Computed values

Calculations on the initial uptake of HfCl4 with no inhibitor on bare WC(0001), ending in W versus amorphous SiO2 with 4.1 OH per nm² (precursor at 10 Pa) with transition-state theory on r2SCAN+rVV10 (no better than guessing on published processes) (remark: this method missed its lab check on sticking probabilities; first steps on ideal surfaces, not a film's selectivity; one patch of a glass that a learned potential made; the slab has a lower form; this approach missed its lab check on selectivity; uptake on WC(0001) may be too high) yield a log10 of the uptake rate on WC(0001) over that on SiO2 at 150 °C of 0.0, a log10 of the uptake rate on WC(0001) over that on SiO2 at 250 °C of 0.0 and a log10 of the uptake rate on WC(0001) over that on SiO2 at 350 °C of 0.0.
With RPBE//rev-vdW-DF2, we obtain for the reaction Ni(CH2CHCH2)(Cp)* → Ni(CH2CHCH2)* + (Cp)* on Ni(111) (remark: the saddle is mainly another motion than the bond's breaking; the reactant is unbound in this method, so this means little) an intrinsic activation energy of the surface step, from the adsorbed reactant of 0.77 eV.
With r2SCAN+rVV10//rev-vdW-DF2, we obtain for Si2 on Al-terminated Al3Ti(110) (remark: the same calculation in rev-vdW-DF2 missed its lab check) a ΔE_f [SiH4(g)/H2(g) reference] of -0.17 eV.
With ωB97M-V/SMD//B3LYP-D4, we obtain for the aqueous cleavage of the Si-N bond of Si(OPO(OH)2)(OH)2-NHSiH3 (a cluster model of nitride in phosphoric acid) by water (3 further explicit waters, in pure water, associative path) (remark: this method missed its lab check; ωB97M-V's Si-N barriers are far below those from measured etch rates) a largest free energy barrier at 25 °C measured from the reactants or any preceding minimum of 32.7 kJ mol⁻¹ and a log10 of the Eyring rate constant per bond (s⁻¹) in pure water at 25 °C of 7.1.
Calculations on gaseous RuH (name: ruthenium monohydride) with PBE0-D3(BJ)//ωB97X-D3(BJ) (remark: not checked against measurements; a ground state's spin is unsure) yield an adiabatic ionization potential of 8.27 eV.
With rev-vdW-DF2//r2SCAN+rVV10, we obtain for PF5 adsorbate on the (101) surface of α-cristobalite SiO2 with a single silanol coverage of 4.9 per nm² (coverage 0.61 per nm², reacted: split into POHF4 (with OH from the surface, unbound) and F (on Si), 1 P-F bond opened) (remark: the same calculation in r2SCAN+rVV10 missed its lab check; other products may be lower) a ΔE_ads, reactive, from the gas phase (exothermic < 0) of -1.03 eV.
With one-shot HSE06 on r2SCAN+rVV10 orbitals and geometries, we obtain for a slab model of the monoclinic HfO2 (-111) surface (P21/c, free-standing, 5 cation layers) (with 1 H2O taken up on each face per 44 Å² cell) (remark: not checked against measurements; sensitive to the arrangement of H) a change in ionization potential relative to the bare film (from the bulk VBM, averaged over both surfaces) of -0.83 eV.
With scalar-relativistic PBE0, we obtain for an isolated pair of neutral He and Fe atoms (lowest electronic state found, head-on collision, by centre-of-mass energy) (remark: not checked against measurements) a distance of closest approach at 1 eV of 1.690 Å, a distance of closest approach at 3 eV of 1.298 Å, a distance of closest approach at 10 eV of 0.994 Å, a distance of closest approach at 30 eV of 0.765 Å, a distance of closest approach at 100 eV of 0.532 Å and a distance of closest approach at 300 eV of 0.3631 Å.
Calculations on the bcc W(110) / Mo-terminated A15 Mo3Al(001) junction (listed from the bottom up, matched at 14:4 surface cells, strained by up to 2.6%, close-packed rows parallel) with DFT-r2SCAN (remark: an idealized interface) yield an interlayer separation at the W/Mo3Al interface, W underneath of 0.43 Å, a minimum W–Al distance across the lower W/upper Mo3Al interface of 2.53 Å and a minimum W–Mo distance across the lower W/upper Mo3Al interface of 2.70 Å.
With scalar-relativistic MP2, we obtain for an isolated V⁰–Hg⁰ atom pair (lowest electronic state found, classical scattering by the repulsive part of the potential, by centre-of-mass energy) (remark: not checked against measurements) a cross section for momentum transfer at an energy of 100 eV of 4.59 Å².
With r2SCAN on r2SCAN+rVV10 geometries, we obtain for an F atom (bonded to Mo, and to In of the surface; one of 2 alike) of intact adsorbed MoF6 on amorphous InGaZnO4 with 6.9 OH per nm² (coverage 0.86 per nm²) (remark: one small patch, and a learned potential made the glass; the surface is metastable, as it has a lower form; at best metastable, as a reacted form is lower; a bond of the surface opens) an atoms-in-molecules (AIM) charge on F in the ground state of -0.70 e, a Bader atomic charge q(F) in the core-hole final state, hole charge counted of -0.02 e, a Bader electrons gained by the adsorbate upon core-hole creation (overestimates the charge transfer) of 0.20 and a peak-to-peak variation of the initial-state fluorine 1s shift among like atoms of 0.26 eV.
Calculations on Gd-doped monoclinic HfO2 (P21/c) with Gd on 6.25% of cation sites and charge-compensating vacancies on 1.56% of O sites (clamped to the polar phase's (001) plane at +3% biaxial strain, in its own lowest orientation, one quasi-random Hf30Gd2O63 cell) with DFT (LDA) (remark: not checked against measurements) yield a smallest pseudocubic lattice constant of 5.067 Å, a middle pseudocubic lattice parameter of 5.145 Å and a long-axis lattice parameter of the pseudocubic cell of 5.355 Å.